Calculated properties

formula  case  functional  remark  result
amorphous phase of GeS2  reaction S-S + HBr → S-Br + H-S of one molecule with one S-S bond, at one 2.06 Å bond picked as typical, with the attacked S bonded to 2 S, and the leaving S to 1 S and 1 Ge at an angle of 96° to the bond, at the transition state  r2SCAN+rVV10  a learned potential made the glass  imaginary wavenumber with the rest of the glass held still 13 cm-1; distance from the attacked S to the leaving S 2.49 Å; distance from the attacked S to the molecule's Br 2.58 Å; distance from the molecule's Br to the transferred H 4.08 Å; distance from the leaving S to the transferred H 1.35 Å
amorphous phase of Hf2Si2O5N2  reaction Si-N + HCl → Si-Cl + H-N of one molecule with one Si-N bond, at one 1.75 Å bond picked for a low transition state, with the attacked Si bonded to 2 O and 2 N, and the leaving N to 3 Si at angles of 110° and 120° to the bond, at the transition state  r2SCAN+rVV10  a learned potential made the glass; other bonds change too; the attacked bond doesn't fully break; a higher saddle may lie on the way  imaginary wavenumber with the rest of the glass held still 900 cm-1; distance from the attacked Si to the leaving N 1.80 Å; distance from the attacked Si to the molecule's Cl 3.12 Å; distance from the molecule's Cl to the transferred H 1.53 Å; distance from the leaving N to the transferred H 1.42 Å
amorphous phase of InGaZnO4  reaction Ga-O + CH3OH → Ga-OCH3 + H-O of one molecule with one Ga-O bond, at the barrier top, for one 1.84 Å bond chosen for a low TS, joining the attacked Ga (4 O neighbours) and the leaving O (3 Ga neighbours, at 114° and 152° to the bond)  r2SCAN+rVV10  a learned potential made the glass; other bonds change too; the attacked bond doesn't fully break; a higher saddle may lie on the way  imaginary wavenumber with the rest of the glass held still 244 cm-1; distance from the attacked Ga to the leaving O 1.94 Å; distance from the attacked Ga to the molecule's O 2.48 Å; distance from the molecule's O to the transferred H 1.20 Å; distance from the leaving O to the transferred H 1.21 Å